r2SCAN ΔSCF predicts that In_Cd in zinc blende CdTe (charge +1, atom: Cd with 4 Te at 2.83 to 2.89 Å, 4.7 Å from the defect) (remark: such values missed their lab check, which had only other elements) has a core-level Cd 3d binding-energy shift (relative to the perfect crystal) of 0.29 eV, an initial-state part of the Cd 3d shift (relative to the perfect crystal) of 0.30 eV and a final-state (screening) part of the Cd 3d shift (relative to the perfect crystal) of -0.01 eV.

PBEsol ΔSCF on r2SCAN geometries gives Cd_Hf in monoclinic HfO2 (charge 0, atom: Cd with 6 O at 2.14 to 2.42 Å, part of the defect) (remark: such values missed their lab check, which had only other elements) a core-level Cd 3d binding-energy shift (relative to Cd on Hf's site at charge -2) of 0.67 eV.

PBEsol ΔSCF on r2SCAN geometries gives the (H_i + Cd_Ga) complex in wurtzite GaN (charge 0, atom: Cd with 4 N at 2.16 to 2.36 Å, part of the defect) (remark: such values missed their lab check, which had only other elements) a core-level Cd 3d binding-energy shift (relative to Cd on Ga's site at charge -1) of 0.95 eV.